Computed values

At the r2SCAN+rVV10//rev-vdW-DF2 level, CH3CH2OH adsorbed on the Ru(0001) surface precovered with 4.9 × 10^14 C2H5/cm² (slab cell with a surface area of 1.02 nm²) (remark: the same calculation in rev-vdW-DF2 missed its lab check on clean surfaces; the layer has a lower arrangement that the search missed; the search may have missed a lower arrangement of the layer) shows an E_ads (negative if bound) of -0.80 eV and a shift in adsorption energy vs. the clean surface (positive if weaker) of 0.21 eV.
At the r2SCAN+rVV10//rev-vdW-DF2 level, NiCp(NO) adsorbed on Ni/Si-terminated NiSi(111) precovered with 2.6 N(CH3)2 per nm² (slab cell with a surface area of 1.16 nm²) (remark: the same calculation in rev-vdW-DF2 missed its lab check on clean surfaces; the layer rearranges into a higher form than its reference, and a lower one may exist; an adsorbed state may be short-lived) shows an E_ads (negative if bound) of -2.52 eV and a shift in adsorption energy vs. the clean surface (positive if weaker) of 0.74 eV.
At the RPBE//rev-vdW-DF2 level, SiI2/Si-covered δ-Ni2Si(100) (b < a < c, Ni-terminated, 13.4 Si/nm²) (slab cell with a surface area of 1.05 nm²) (remark: the same calculation in rev-vdW-DF2 missed its lab check on clean surfaces; the surface itself rearranges) shows an E_ads (negative if bound) of -1.41 eV.
According to rev-vdW-DF2, HCHO(ads) on Rh(111) with an initial EtCp coverage of 1.9 per nm² (slab cell with a surface area of 1.57 nm²) (remark: this method missed its lab check on clean surfaces) has an E_ads (negative if bound) of -1.03 eV.
According to RPBE-D3//r2SCAN+rVV10, SiMe3(NHSiMe3) adsorbed on bare β-Si3N4(0001) (coverage 0.67 per nm², intact) (remark: not checked against measurements; the surface is metastable, as it has a lower form; at best metastable, as a reacted form is lower in r2SCAN+rVV10) has an adsorption energy E_ads (negative = exothermic) of -1.75 eV.
According to RPBE//rev-vdW-DF2, H2O on Mo3Si(110) with Si termination and an O precoverage of 17.7 per nm² (slab cell with a surface area of 1.35 nm²) (remark: the same calculation in rev-vdW-DF2 missed its lab check on clean surfaces; the surface itself rearranges; the layer rearranges into a lower form than its reference; the layer has a lower arrangement that the search missed; may include a further rebuilding of the surface) has an E_ads (negative if bound) of -1.21 eV.
According to HSE06-D3//r2SCAN+rVV10, XeF2-adsorbed hydroxylated m-HfO2 (001) surface, 7.6 bridging OH groups/nm² (0.95 intact molecules per nm²) (remark: not checked against measurements; at best metastable, as a reacted form is lower in r2SCAN+rVV10) has an adsorption energy E_ads (negative = exothermic) of -0.72 eV.
According to ωB97M-V//r2SCAN+rVV10, WF6 on an AlN(10-10) slab terminated by one OH per top Al atom and one H per top N atom (1.08 intact molecules per nm²) (remark: not checked against measurements; partly dissociated, with a bond stretched by over 18%; the surface is metastable, as it has a lower form; at best metastable, as a reacted form is lower in r2SCAN+rVV10; a bond of the surface opens) has an adsorption energy E_ads (negative = exothermic) of -1.30 eV.
According to ωB97M-V//r2SCAN+rVV10, MeOH adsorbed on α-quartz SiO2(0001) with 9.7 F per nm² (0.70 intact molecules per nm²) (remark: not checked against measurements) has an adsorption energy E_ads (negative = exothermic) of -0.46 eV.
At the r2SCAN+rVV10//rev-vdW-DF2 level, NH3 adsorbed on the I-precovered (3.3 nm⁻²), Al/Co-terminated CoAl(110) surface (slab cell with a surface area of 0.91 nm²) (remark: the same calculation in rev-vdW-DF2 missed its lab check on clean surfaces; the slab's lower magnetic state isn't used) shows an E_ads (negative if bound) of -1.23 eV and a shift in adsorption energy vs. the clean surface (positive if weaker) of -0.10 eV.
According to HSE06-D3//r2SCAN+rVV10, trisilylamine adsorbed on fluorinated anatase TiO2(101), with 5.2 terminal F and 5.2 bridging F per nm² (0.86 intact molecules per nm²) (remark: not checked against measurements; the gap nearly closes, so it's sensitive to the cell and method; at best metastable, as a reacted form is lower in r2SCAN+rVV10) has an adsorption energy E_ads (negative = exothermic) of -0.59 eV.
At the RPBE-D3//r2SCAN+rVV10 level, BCl3 adsorbed on GaN(0001), with three Cl for every four top Ga atoms (coverage 0.95 per nm², intact) (remark: not checked against measurements; distant slab atoms move, so it may depend on the cell's size; the slab has an unscreened polarization field) shows an adsorption energy E_ads (negative = exothermic) of -0.26 eV.